{"formula": "ordered In0.5Ga0.25Al0.25Sb", "sg": "#38", "xc": "r²SCAN", "formation energy [eV per atom]": -0.22}
{"formula": "BaMg2P2O8", "sg": "#147", "xc": "r²SCAN", "formation energy [eV per atom]": -3.00}